Simulation summary

Ru(0001) with adsorbed CH3NC(CH3)NCH2 by detailed balance with unit sticking on rev-vdW-DF2 (remark: this method missed its lab check on binding energies) → log10 of the thermal desorption rate constant k_des in s⁻¹ at 200 °C -16.7, log10 of the thermal desorption rate constant k_des in s⁻¹ at 300 °C -10.5, log10 of the thermal desorption rate constant k_des in s⁻¹ at 400 °C -6.2
reaction AlH3(N(CH3)3)* → AlH3* + N(CH3)3* on Al/Ni-terminated NiAl(110) precovered with 22.4 Ni per nm², slab area 0.94 × 10⁻¹⁴ cm² per cell by harmonic transition-state theory on RPBE//rev-vdW-DF2 (remark: the barrier may be far too high, as the path may not begin at the reactant's lowest pose; only an estimate, as no saddle converged; may be too fast, as any rise to the separated fragments isn't counted) → log10 γ at 300 °C, γ = reaction probability per gas-surface collision 0.0
amorphous InGaZnO4, O atom (bonded to 4 In; 3.88 Å from the defect) at interstitial H (charge -1; as a hydroxyl; nearest metals Ga at 2.5 Å, In at 2.6 Å, Zn at 2.8 Å, Zn at 2.9 Å and In at 3.1 Å) by LAK on r²SCAN geometries (remark: such values missed their lab check; a learned potential made the glass; it may ionize in a larger cell; metals trap two of the electrons, and in HSE06 such forms are almost never as stable as charge +1) → C_Q(¹⁷O) 2.26 MHz
reaction FeF(CO)3(g) + e⁻ → FeF(CO)2⁺(g) + CO(g) + 2e⁻ by PBE0-D3(BJ)//ωB97X-D3(BJ) (remark: not checked against measurements; a ground state's spin is unsure) → thermochemical onset at 0 K 8.56 eV
zinc blende AlAs (space group #216), point defect P_{As}, N_defect = 1E+20 cm-3, zero defect charge by PBEsol (partly with r²SCAN force constants) + T-matrix and Boltzmann transport (remark: the same calculation in r2SCAN missed its lab check) → phonon thermal conductivity at 300 K with the defect's mass mismatch but unchanged force constants 52.3 W/mK, lattice thermal conductivity at 300 K with defect scattering from force-constant changes only 67.8 W/mK
H-terminated Si(001)-(2×1) under −3.0% biaxial strain, neutral Sn atom on Si's site, simulation box cross-sectional area: 2.22 nm2 by HSE06-D3(BJ)//r²SCAN+rVV10 (remark: its k-points omit Γ, so the gap may be too wide) → calculated gap of the thin slab with its surface states (with Sn in the top atomic layer) 1.55 eV, highest occupied level of the slab (with Sn in the top atomic layer, relative to vacuum) -5.11 eV, lowest unoccupied level of the slab (with Sn in the top atomic layer, relative to vacuum) -3.56 eV, calculated gap of the thin slab with its surface states (with Sn in the second atomic layer) 1.55 eV, highest occupied level of the slab (with Sn in the second atomic layer, relative to vacuum) -5.10 eV, lowest unoccupied level of the slab (with Sn in the second atomic layer, relative to vacuum) -3.55 eV
Ce-substituted Pca2₁ ZrO2, 6.25% of cation sites, (111) epitaxial film, biaxial strain of -3%, alloy modelled by one Zr30Ce2O64 SQS, spatially uniform switching where the spacer layers turn polar and the polar layers turn into spacers by r²SCAN+rVV10 (remark: this method missed its lab check; the path passes a structure below both polar states; real films switch at far lower fields) → intrinsic Ec from the steepest slope of the path (forward) 8.3 MV/cm, backward intrinsic coercive field (maximum-slope estimate from the switching path) 8.3 MV/cm
Mo1 Si2 (space group #139), isolated [001] wire in vacuum, 0.63 nm in diameter,, modeled as a periodic Mo6Si12 cell of 18 atoms by PBEsol on rescaled r²SCAN geometries (remark: not checked against measurements) → excess energy with respect to bulk at 0 K 1.339 eV atom⁻¹, (E − E_bulk)/A at 0 K (A the nominal surface area) 2.52 J/m²